| Compound | Space group | Theory | Modulus of rigidity [GPa] | Young modulus [GPa] |
|---|---|---|---|---|
| Ag3LiO4 | P-43n, #218 | r2SCAN meta-GGA | 22 | 63 |
| Nb2O13SnTi3 | P2/m, #10 | r2SCAN+U | 65 | 173 |
| LaMo6S2Se6 | R-3, #148 | DFT (PBEsol) | 44 | 113 |
| Hf4NbC4N | C2/m | r2SCAN meta-GGA | 205 | 490 |
| Ge3KP3 | C2/m, #12 | r2SCAN+rVV10 | 16 | 40 |
| Al7Te10 | R32 | r2SCAN+rVV10 | 17 | 41 |
| La3ZnGaS7 | P63 | r2SCAN+rVV10 | 31 | 80 |
| F8NaO4Rb4VW | Pmm2, #25 | r2SCAN+rVV10 | 18 | 46 |